When a B2 ScMg(110) slab (5.0 Å film) is calculated with SevenNet-0 (machine-learned potential), the surface energy is 0.86 J/m2.